First-principles data

* (101)-oriented tetragonal AlH₄Na surface (No. 88), 13.5 Å thick film: TASK ionization potential 6.14 eV
* monoclinic Ga₅InS₂Te₄ (No. 8), 2D slab, 2-layer slab: PBEsol+D3(BJ) (remark: doubtful) ionization potential 5.18 eV
* (11-20)-oriented rhombohedral BiKTe₂ surface (No. 166), 9.0 Å thick film: PBEsol ionization potential 4.61 eV
* orthorhombic BrCrSe (No. 59), 2D slab, 2-layer slab: rVV10 ionization potential 5.88 eV
* SbS2 (C2/m), sheet, 4 layers: TM ionization potential 4.79 eV
* (110)-oriented tetragonal GaLiO₂ surface (No. 122), 6.3 Å thick film: HSE06 ionization potential 7.34 eV
* LiSnBr3 (Cmc21), sheet, 2 layers: r²SCAN+rVV10 ionization potential 6.60 eV
* (11-20)-oriented trigonal HgPSb surface (No. 156), 7.7 Å thick film: EV93 ionization potential 3.93 eV